compound & space group & case & theory & remark & result & measured \\
\hline
brucite MgH$_{2}$O$_{2}$ & - & ε$_{biax}$ = +1% in the (0001) plane & GW (G0W0@LDA) & - & computed band gap 7.51 eV & - \\
InAl$_{2}$N$_{2}$Sb & I$\bar{4}$m2, No. 119 & - & DFT (PBEsol) & - & heat of formation -0.23 eV/atom & - \\
AgCuSn & F$\bar{4}$3m, No. 216 & keeping the AgCuAl lattice & DFT (PBEsol) & - & electron-phonon coupling parameter 0.266; 300 K electron mean free path 20.81 nm & - \\
WTaGe$_{2}$Si$_{2}$ & P4mm, No. 99 & - & DFT (PBEsol) & doubtful & free-carrier plasma energy in the c direction 2.280 eV; product of resistivity and electron mean free path along the c direction 59.05 10⁻¹⁶ Ω m² & - \\
cubic boron monoarsenide & - & ε$_{biax}$ = +1.2% in the (001) plane & GFN1-xTB (tight binding) & - & m$_{e}$* 0.37 m_e & - \\
HgZn2S3 & P3m1 & - & DFT (PBEsol) & doubtful & average high-frequency dielectric constant 7.736; directionally averaged long-wavelength refractive index 2.781 & - \\
GaAl2N3 & I-4m2 & - & DFT (PBEsol) & - & cell length a 3.129 angstrom; lattice constant c 13.22 angstrom; mass per unit volume 4.251 g cm⁻³; average distance from each atom to its closest neighbor 1.904 angstrom & - \\
rock-salt NaCl & Fm-3m & - & DFT (PBEsol) & - & hole eff. mass (directional harmonic avg.) 1.249 m_e; Hill shear modulus 15.21 GPa; E$_{Hill}$ 38.16 GPa; elastic tensor component C$_{11}$ 55.06 GPa; elastic tensor component C$_{12}$ 11.29 GPa; elastic tensor component C$_{44}$ 11.88 GPa & shear modulus = 14.7 GPa (polycrystal, 98% dense), Young's modulus = 40.1 GPa, C11 = 49.47 GPa (cubic, single crystal, 298 K), C12 = 12.3 GPa (adiabatic), C44 = 12.78 GPa (NaCl type, single crystal, 300 K) \\